Crystal, Space group, Functional, Result, measured
lonsdaleite (carbon), -, GGA-PBEsol, computed smallest direct gap 4.926 eV, "C (diamond, Fd-3m): smallest direct gap = 7.3 eV (Γ25'v to Γ15c)"
MnNi3Ga2, "P-3m1, trigonal", r²SCAN, lowest optical phonon at the zone centre (negative if imaginary) 86.24 cm⁻¹, -